DFT results

Formula & Space group & System & Functional & Result \\
\hline
orthorhombic NaTa$_{3}$N$_{5}$(0 2 3) & Cmcm & - & r²SCAN & work function Φ 3.39 eV \\
trigonal Sc$_{2}$WC$_{2}$N & P$\bar{3}$m1 & - & revTPSS & volume per atom 11.1 Å³/atom \\
monoclinic CsRb$_{5}$BaSi$_{8}$O$_{20}$ & Pc & - & HSE & calculated band gap E$_{g}$ 5.96 eV \\
Cs5SiBiAs2 & P21/m & temperature: 300 & Boltzmann equation in r²SCAN & κ$_{l}$,avg at T = 300 K (r²SCAN) 0.20 W/m-K; κ$_{lat}$ along the lowest-conductivity axis (T = 300 K, BTE, r²SCAN) 0.15 W/m-K; anisotropy factor κ$_{lat}$(max)/κ$_{lat}$(min) at T = 300 K from the BTE with the r2SCAN meta-GGA 1.79; average frequency-normalised phonon linewidth at 300 K (Boltzmann transport, r2SCAN) 7.05 %; relative coherence contribution to the lattice thermal conductivity at 300 K (BTE, r2SCAN) 49.78 % \\